Simulation summary

According to HSE, Li2DyYS4 (P2/m) (remark: 4f levels left out) has a calculated bandgap energy of 2.87 eV. According to r²SCAN, KTbCr2O8 (P212121) (remark: 4f levels left out) has a calculated bandgap energy of 3.01 eV. According to HSE, CrGaCuSe<sub>4</sub> (#91) has a calculated bandgap energy of 0.00 eV. At the HSE level, BaSbF<sub>5</sub> (#57) shows a calculated bandgap energy of 6.13 eV.